Calculated properties

Within r²SCAN, NiScSi3 in Cmmm is found to have a crystal elongation from the Wulff construction of 1.25, a flatness of the equilibrium crystal habit of 1.038, an average surface energy of the equilibrium crystal shape of 1.54 J m-2, a formation energy ΔE_f for a 5 nm crystallite of -0.447 eV per atom and a degree of sphericity of the equilibrium crystal habit of 0.91.
Within r²SCAN, Ta2Ge in Pnma is found to have a crystal elongation from the Wulff construction of 1.03, a flatness of the equilibrium crystal habit of 1, a surface area fraction of the dominant form on the equilibrium crystal shape of 39 %, an average surface energy of the equilibrium crystal shape of 2.204 J m-2, a formation energy ΔE_f for a 5 nm crystallite of -0.087 eV per atom and a degree of sphericity of the equilibrium crystal habit of 0.94.